Compound, Space group, System, Method, Remark, Result
MgTiRhGa, F-43m, -, GGA-PBEsol, -, formation energy -0.53 eV atom⁻¹
Ca3SSe2, Immm, -, r²SCAN, -, formation energy -2.37 eV atom⁻¹
Cs5CuO2Te, P4/mmm, -, r²SCAN, doubtful, harmonic mean of the directional hole effective masses 2.487 m₀
LaAuCdSb2, P3m1, -, AM05, -, average electron effective mass 0.09 m₀
MgZnSi2Sb3P, P1, -1.6% uniaxial strain along [001], PET-MAD-S 1.6+D3(BJ) (machine-learned potential), -, mean atomic volume 25.6 A^3/atom
MgZnCdBeSe4, I-4, -, r²SCAN, -, mean atomic volume 23.3 A^3/atom
Mg2Zn2SeTe3, Cm, -, MACE-MPA-0 (machine-learned potential), -, mean atomic volume 30.4 A^3/atom
In6WO12, R-3, -2.4% uniaxial strain along [0001], r²SCAN, -, mean strain normal to the load axis 0.834 %
In2AlP2As, P3m1, +1% biaxial strain in the (0001) plane, GGA-PBEsol, -, computed VBM–CBM gap 0.87 eV
InGa5Te3Se3, Cm, +2% uniaxial strain along [010], DFT-LDA, -, computed min. direct gap 0.696 eV
HfNb2O7, Pa-3, at 2 GPa, r²SCAN, -, lowest ω_opt(Γ) (< 0 if imaginary) 33.63 cm^-1; average ε∞ 3.337; mean long-wavelength refractive index 1.827; optical anisotropy Δn (ne − no) 0.000
V2MoN3, R32, -, PET-MAD-S 1.6 (machine-learned potential), -, formation energy -1.12 eV atom⁻¹
MnZnCl2, C2/m, -, r²SCAN, -, formation energy -0.92 eV atom⁻¹
NbPtGe, P63mc, -, GGA-PBEsol, -, lowest ω_opt(Γ) (< 0 if imaginary) 76.27 cm^-1
Ag2CdSnS4, Pm, -, r²SCAN+rVV10, -, mean atomic volume 24.4 A^3/atom
BeZn3Te4, P-43m, -0.75% biaxial strain in the (111) plane, r²SCAN, -, lattice constant a 5.979 angstrom; density 5.559 g/cm³; mean nearest-neighbor separation 2.532 angstrom; shortest center-to-vertex distance in the Zn coordination polyhedron 2.626 angstrom; distance from zinc to the furthest atom in its first coordination sphere 2.635 angstrom; strain along the (111) plane normal 0.409 %
CsYO2, R-3m, -, GGA-PBEsol, -, mean atomic volume 18.0 A^3/atom
hexagonal WSi2, P6222, -1% uniaxial strain along [1-100], HSE, -, computed min. direct gap 1.143 eV
MgAuAgIn, F-43m, -, HSE, -, average DOS within approximately ±0.2 eV of the Fermi level 0.183 states/eV per atom; average vF 16.22 10⁵ m/s; Hill shear modulus 23.82 GPa; aggregate Young's modulus Y (VRH) 65.27 GPa; elastic stiffness constant C11 92.62 GPa; elastic stiffness constant C12 79.55 GPa
AsSeCl, P3m1, -, r²SCAN+D3(BJ), -, lowest ω_opt(Γ) (< 0 if imaginary) 92.16 cm^-1
CaMg3Si2, Pn-3m, -, GGA-PBEsol, -, formation energy -0.18 eV atom⁻¹
Al5PAsSb3, Imm2, at 2 GPa, GW (G0W0 from PBEsol), -, computed VBM–CBM gap 1.50 eV
WC-type zirconium monotelluride, -, "+2.4% biaxial strain in the (10-10) plane, other dimensions held", DFT-LDA, -, computed VBM–CBM gap 0.00 eV
AgAl5, P-3m1, -, GGA-PBEsol, -, average DOS within approximately ±0.2 eV of the Fermi level 0.400 states/eV per atom; orientationally averaged unscreened plasma frequency 8.877 eV; in-plane Drude plasma frequency 9.307 eV; ωp ∥ c 7.947 eV; ρ × λ (directional average) 7.230 10⁻¹⁶ Ω m²; ρλ perpendicular to the c-axis 6.635 10⁻¹⁶ Ω m²
YSc3Al4Pb4, Cm, -, SevenNet-0 (machine-learned potential), without LO-TO splitting, ω_max(Γ) 279 cm^-1
MgSc2Al, Fm-3m, -, GGA-PBEsol, -, mean atomic volume 20.2 A^3/atom
Al6P5As, P-4m2, +0.8% uniaxial strain along [001], r²SCAN, without LO-TO splitting, ω_max(Γ) 486 cm^-1
Ge3SeS5, P3m1, on the lattice of Pt3SeS5, GGA-PBEsol, -, computed VBM–CBM gap 0.00 eV
cesium lithium sulfate (CsLiSO4), F-43m, -, MACE-MPA-0 (machine-learned potential), -, "polycrystalline longitudinal sound velocity 4.530 km/s; speed of sound (shear waves, polycrystal) 2.500 km/s; Debye temperature ΘD from the average sound velocity 318.6 K"
GaAl3N4, C2/m, -, PET-OMat-S (machine-learned potential), -, mean atomic volume 8.7 A^3/atom
Li3SbSe4, I-42m, on the lattice of Li3SbS4, HSE, -, computed min. direct gap 2.548 eV
D019 YAl3, P63/mmc, -, mBEEF, -, computed VBM–CBM gap 0.00 eV